Computed values

crystal & symmetry & method & result \\
\hline
B20 CoSi & - & r²SCAN & reflectivity for light of wavelength 450 nm 42 %; reflectivity for light of wavelength 550 nm 45 %; reflectivity for light of wavelength 633 nm 42 %; reflectivity for light of wavelength 650 nm 43 % \\
CaLaCo$_4$P$_4$ & P4/mmm & r²SCAN & nearest-neighbour Co–P distance 2.21 angstrom; nearest-neighbour Ca–P distance 3.00 angstrom; nearest-neighbour La–P distance 3.16 angstrom \\
La$_2$AgCuO$_2$S$_2$ & P-4m2 & r²SCAN & mean Ag Bader volume 17.9 Å3; mean La Bader volume 19.2 Å3; mean Cu Bader volume 13.7 Å3; mean O Bader volume 12.9 Å3; mean S Bader volume 23.7 Å3 \\
Tl$_4$CeTe$_4$ & C2/m & r²SCAN+rVV10 & V/N 35.5 Å3/atom \\
Sr$_8$BiSb$_5$ & I-4 & r²SCAN+rVV10 & density of states at the Fermi energy including spin-orbit interaction 0.50 per eV per atom \\
Y$_2$CuGe$_6$ & Amm2 & r²SCAN & mean Y Bader volume 15.7 Å3; mean Cu Bader volume 14.2 Å3; mean Ge Bader volume 21.6 Å3 \\
BaLaS2 & P63/mmc & HSE06 & theoretical VBM–CBM gap 0.00 eV \\
LiBaGaF$_6$ & P312 & r²SCAN & asymmetry parameter η of the Ga EFG tensor 0.00; magnitude of C$_Q$(Ga) 0.958 MHz; highest NQR transition frequency for Ga 0.479 MHz; EFG V$_{zz}$ (F) 7.82 ×10²¹ V/m²; asymmetry parameter η of the F EFG tensor 0.10 \\
RbBSe3 & P21/c & r²SCAN+rVV10 shifted to the HSE06 gap & theoretical offset of the absorption onset above the band gap 0.27 eV; direct absorption edge (α = 10 μm⁻¹) 3.03 eV; direct optical absorption coefficient α at λ = 589 nm 0.00 per μm; theoretical maximum power conversion efficiency of a 0.5 μm thick solar cell from direct absorption 7.5 % \\
TiNiIrAl & F-43m & r²SCAN shifted to the HSE06 gap & direct optical absorption coefficient α at λ = 589 nm 78 per μm; theoretical maximum power conversion efficiency of a 0.5 μm thick solar cell from direct absorption 28.5 % \\
Zr$_2$FeIn & P4/mmm & r²SCAN & interband imaginary permittivity ε″ at 0.5 eV 40; interband imaginary permittivity ε″ at 0.75 eV 27; interband imaginary permittivity ε″ at 1 eV 24; interband imaginary permittivity ε″ at 1.25 eV 24; interband imaginary permittivity ε″ at 1.5 eV 24; interband imaginary permittivity ε″ at 2 eV 25 \\
ordered W$_{0.5}$Mo$_{0.5}$TeSe & P3m1 & r²SCAN+rVV10 & electron effective mass m$_n$* (density of states) 1.3 m0; effective density of states in the conduction band at 300 K 3.6e+19 cm^-3; energy difference between the first and second conduction bands 0.21 eV; m$_h$* 0.83 m0; DOS effective mass m*$_{DOS}$ (holes) 1.3 m0; effective valence band density of states (300 K) 3.9e+19 cm^-3 \\
K$_3$Cu$_2$Br$_7$ & I4/mmm & r²SCAN+U+rVV10 & nearest-neighbour Cu–Br distance 2.52 angstrom; nearest-neighbour K–Br distance 3.24 angstrom \\
C25H20N2O8 & P1 & r²SCAN+rVV10 & average Bader charge of C 0.17 e; average Bader charge of H 0.08 e; average Bader charge of O -0.84 e; average Bader charge of N 0.38 e \\
C$_{10}$H$_{11}$CrNO$_2$ & P2$_1$/m & r²SCAN+rVV10 & electron effective mass along a direction 5° from [001] 1.4 m0; electron effective mass along b 4.7 m0; effective electron mass at 5° to the a* axis 16 m0 \\
FeNi$_2$ & Immm & r²SCAN & average Bader charge of Fe 0.41 e; average Bader charge of Ni -0.21 e \\
Ni$_3$As & Cmcm & r²SCAN & Ni 3d electron count per atom (filled states) 8.9; normalized first moment of the occupied Ni 3d projected density of states about E$_F$ -2.03 eV; As 4s electron count per atom (filled states) 1.7; normalized first moment of the occupied As 4s projected density of states about E$_F$ -12.54 eV; As 4p electron count per atom (filled states) 3.8; normalized first moment of the occupied As 4p projected density of states about E$_F$ -5.29 eV \\
AgAu5Zn2 & Immm & r²SCAN & unscreened Drude plasma energy 7.46 eV; lowest principal unscreened plasma frequency 7.24 eV; −ε$_1$/ε$_2$ at 633 nm 1.4; total solar absorptance of an opaque surface 21 %; T$_{vis}$ of a 10 nm film 36 %; hyperbolic window width 0.00 eV \\
NaLiPuCl$_5$ & C2/c & HSE06 & theoretical VBM–CBM gap 3.51 eV \\
ZrIrIn & P-62m & r²SCAN & zirconium 4d density of states at the Fermi energy per eV per zirconium atom 0.32; iridium 5d density of states at the Fermi energy per eV per iridium atom 0.25; indium 5s density of states at the Fermi energy per eV per indium atom 0.012; indium 5p density of states at the Fermi energy per eV per indium atom 0.24 \\
Ba2TeI2 & P-3m1 & r²SCAN+rVV10 & effective mass of holes in the a–b plane 1.5 m0; m$_h$* along c 1.5 m0 \\
TaCo$_4$Zn$_3$ & I4/mmm & r²SCAN & magnitude of C$_Q$(Co) 8.03 MHz; highest NQR transition frequency for Co 1.59 MHz \\
Ba$_3$Ag$_2$S$_4$ & C2/m & HSE06 & theoretical smallest direct gap 2.69 eV; theoretical band gap including spin-orbit coupling 2.68 eV \\
C$_{14}$H$_{20}$N$_6$NiS$_4$ & P-1 & r²SCAN+rVV10 & average Bader charge of Ni 0.52 e; average Bader charge of C 0.36 e; average Bader charge of N -1.23 e; average Bader charge of H 0.12 e; average Bader charge of S -0.15 e \\
Na$_2$AgUS$_4$ & P2/m & r²SCAN & CBM effective mass 9.90 m0 \\
LiLaBi2 & P4/nmm & r²SCAN+rVV10 & average Bader charge of Li 0.85 e; average Bader charge of La 1.49 e; average Bader charge of Bi -1.17 e \\
fassinaite (Pb$_2$(CO$_3$)(S$_2$O$_3$)) & - & r²SCAN & CBM effective mass 0.82 m0 \\
LaPd$_2$InGa$_2$ & P-3m1 & r²SCAN & real part of the dielectric function at 633 nm -2.6; imaginary part of the dielectric function at 633 nm 13 \\
Ca4Ag2Au & R-3m & r²SCAN & absorption cross section per particle volume (C$_{abs}$/V) for a small sphere immersed in water, 400 to 700 nm 48 μm²/μm³; absorption cross section per particle volume (C$_{abs}$/V) for a small sphere immersed in water, 700 to 1350 nm 4.2 μm²/μm³ \\
Pb$_3$P$_6$O$_6$N$_8$ & P-3 & r²SCAN shifted to the HSE06 gap & RI at 589 nm (polarization ⊥ c) 2.12; c-axis refractive index at 589 nm 2.15 \\
Cs$_2$CuCl$_5$ & I4mm & r²SCAN+rVV10 & in-plane (ab) electron effective mass 5.3 m0 \\
Ca$_2$Pd$_9$Bi & P4/mmm & r²SCAN & calcium 3d density of states at the Fermi energy per eV per calcium atom 0.23; palladium 4d density of states at the Fermi energy per eV per palladium atom 0.54; bismuth 6s density of states at the Fermi energy per eV per bismuth atom 0.066; bismuth 6p density of states at the Fermi energy per eV per bismuth atom 0.47 \\